We ran r2SCAN+rVV10 on Sc₂SbAs in R-3m, #166 and found that its shear modulus is 50 GPa and its Young's modulus is 125 GPa.

We ran r2SCAN on Y₈Pt₈O₂₇ in P-4m2, #115 and found that its volume is 12 Å³ per atom.